Calculated properties

Mo [Im-3m], Cl trapped at a vacancy, vacancies in equilibrium, under 1 bar of Cl2, if no compound forms by PBEsol on rescaled r2SCAN geometries (remark: not checked against measurements) => base-10 logarithm of the solid solubility of chlorine at 100 °C in atoms per matrix atom -39.5, base-10 logarithm of the solid solubility of chlorine at 400 °C in atoms per matrix atom -23.4, base-10 logarithm of the solid solubility of chlorine at 800 °C in atoms per matrix atom -15.9
platinum [Fm-3m, no. 225], Cl trapped at a vacancy, equilibrium vacancies, 1 bar HCl + 1 bar H$_2$, compound formation excluded by r2SCAN+rVV10 on rescaled r2SCAN geometries (remark: not checked against measurements; run without spin, though r2SCAN would give the crystal moments) => base-10 logarithm of the solid solubility of chlorine at 100 °C in atoms per matrix atom -50.8, base-10 logarithm of the solid solubility of chlorine at 400 °C in atoms per matrix atom -29.8, base-10 logarithm of the solid solubility of chlorine at 800 °C in atoms per matrix atom -20.0